Simulation summary

[rMS-RPBEl] rhombohedral Mg2CdZn4O7 (R3m, rhombohedral), neutral V_Zn defect (site 3 of 4), 42-atom cell: net spin magnetic moment per cell = 1.948 μB, maximum atom-resolved spin moment = 0.324 μB
[MVS] hexagonal SrAl2P2 (P6_3/mmc, hexagonal), neutral Al_P defect, 40-atom cell (remark: doubtful: the moment doesn't fit the electron count, so bands are partly filled on this k-mesh): net spin magnetic moment per cell = 1.829 μB, maximum atom-resolved spin moment = 0.173 μB